| formula | case | method | remark | thermodynamic charge-state transition energy (-1/-2) measured from the valence band top of 4H-SiC [eV] | (-1/-2) level below EC of 4H-SiC [eV] | (-1/-2) charge transition level above the VBM of amorphous SiO2 [eV] | energy from the -1/-2 transition level up to the amorphous SiO2 CBM [eV] |
|---|---|---|---|---|---|---|---|
| C interstitial near SiO2 on polar-face 4H-SiC | 2.4 Å into the 4H-SiC from interface 2, the C face, (000-1), of 4H-SiC against SiO2, bonded to 2 C at charge +2, bonded to 2 C + 2 Si at charge -2 | HSE | one site in one model; one charge is only metastable; this method missed its lab check | 3.27 | -0.14 | 5.66 | 1.82 |